crystal	symmetry	system	method	remark	result
Sc2C	P-3m1	Ge substituting for C, 25% Ge	DFT (r2SCAN)	-	unit-cell parameter a 3.481 Å; lattice parameter c 5.708 Å; average nearest-neighbor distance at the 6-coordinate dopant site 2.572 Å; relative change in mean atomic volume 10.67 %
Cs2PdH2	I4/mmm	-	r²SCAN+D3(BJ)-ATM	-	theoretical largest energy gap near the Fermi level 1.620 eV; theoretical E_LUMO − E_HOMO 1.620 eV
Ti2Pd2Sn	R-3m	(0001) surface, thickness t = 4.7 Å	MACE-MPA-0 (machine-learned potential)	-	surface energy σ 1.30 J/m^2
Y2Pt5Cu5	Pmmm	neutral Pt(Y) center (6-fold site), 24-atom simulation cell, with respect to the elemental phases	hybrid DFT (HSE06)	doubtful: it includes the strain energy of another functional's geometry	E_f 3.66 eV
Zr3Nb2Sn3	P63/mcm	neutral V(Nb) center, 32-atom host supercell	DFT (r2SCAN)	-	mean radial displacement of the defect's first coordination shell (positive outward) -0.070 Å; max. displacement of host atoms 0.103 Å
Ba2Au3	R-3m	-	hybrid DFT (HSE06)	-	density of states within about 0.2 eV of the Fermi energy 0.472 states/eV per atom
Ga2NP	R3m	In substituting for Ga (next to 4 N), 1 in 16	DFT (r2SCAN)	-	ΔE_sub 0.31 eV
HfCo5	F-43m	Rh(Co) center (16-fold site), on 1 of 20 sublattice sites	DFT (PBEsol)	-	unit-cell parameter a 6.623 Å; average nearest-neighbor distance at the 16-coordinate dopant site 2.788 Å; relative change in mean atomic volume 0.927 %
Y4SiSeS2	P2/m	-	DFT (r2SCAN)	-	unit-cell parameter a 6.924 Å; lattice parameter b 4.015 Å; lattice parameter c 7.003 Å; β (conventional cell) 109.4 deg
Y4RuCu3	-	(110) slab, around 7 Å in thickness	hybrid DFT (HSE06)	-	E_vac − EF 3.33 eV
ZrCuGa	Pnma	-	r²SCAN+rVV10	-	density of states within about 0.4 eV of the Fermi energy 0.641 states/eV per atom
Mg4Y3Cu2	-	(001) slab, film thickness ~8 Å, plane indexed on the ordered lattice	BEEF-vdW	-	E_vac − EF 3.35 eV
HfAuAl	P-6m2	neutral V(Hf) center, 36-atom simulation cell, with respect to the elemental phases	PET-OMAD-S (machine-learned potential)	-	E_f 2.25 eV
ScBi3Se6	P21/m	(010) surface, thickness t = 8.0 Å	hybrid DFT (HSE06)	-	valence band maximum below the vacuum level 5.68 eV
Ca4Au2Ge	R-3m	(10-11) surface, 8.6 Å film	MACE-MPA-0 (machine-learned potential)	-	surface energy σ 0.57 J/m^2
NiCuAl3	R3m	(11-20) surface, thickness t = 8.3 Å	mBEEF	-	density of states within about 0.2 eV of the Fermi energy 0.465 states/eV per atom
Ti5ZnSb2	I4/mcm	(101) surface, 4.6 Å film	DFT (r2SCAN)	-	E_vac − EF 3.88 eV
Sc4Pt3Ag	R-3m	Ti(Sc) center (8-fold site), on 1 of 16 sublattice sites	hybrid DFT (HSE06)	-	density of states within about 0.4 eV of the Fermi energy 0.487 states/eV per atom
Au4Zn	R-3m	(10-11) surface, thickness t = 10.0 Å	r²SCAN+SOC	doubtful: it includes the strain energy of another functional's geometry	surface energy σ 0.93 J/m^2
YZn4Ga	Cmmm	-	rMS-RPBEl	-	density of states within about 0.4 eV of the Fermi energy 0.288 states/eV per atom
Ni8In2P	P4/mmm	Te(P) center, on 1 of 4 sublattice sites	DFT (r2SCAN)	-	density of states within about 0.4 eV of the Fermi energy 0.783 states/eV per atom
Rb2SnZn2Te4	C2/m	(010) surface, thickness t = 4.4 Å	HISS+SOC	-	valence band maximum below the vacuum level 4.81 eV
Sr2TaNO3	Cmcm	-	hybrid DFT (HSE06)	-	theoretical band gap Eg 1.97 eV
PdNi4Cu4	I4/mmm	(001) surface, thickness t = 7.1 Å	r²SCAN+rVV10	-	net magnetization 0.32 μB/atom
Ta6TeS3	Amm2	-	rev-vdW-DF2	-	density of states within about 0.4 eV of the Fermi energy 0.560 states/eV per atom
RhPdZnGa	F-43m	(110) surface, thickness t = 4.2 Å	DFT (PBEsol)	-	E_vac − EF 4.75 eV
MgCd2CuO4	Cmmm	-	hybrid DFT (HSE06)	-	maximum local spin moment 0.717 μB
CaCo2P2	P4/nmm	(100) surface, thickness t = 11.5 Å	hybrid DFT (HSE06)	-	E_vac − EF 3.83 eV
ordered PbS0.5Se0.5	I41/amd	(110) surface, thickness t = 8.5 Å	TASK	-	valence band maximum below the vacuum level 4.66 eV
CdO	Pm-3n	neutral V(O) center, in the cadmium-rich limit, using a cell of 24 atoms	DFT (PBEsol)	-	E_f 0.62 eV
SrIr2Ge2	I4/mmm	(100) surface, thickness t = 4.2 Å	r²SCAN+SOC	doubtful	density of states within about 0.2 eV of the Fermi energy 0.564 states/eV per atom
SrO2	Cmcm	Lu(Sr) center, on 1 of 12 sublattice sites	mBEEF	-	total spin magnetic moment of the cell 1 μB; maximum local spin moment 0.451 μB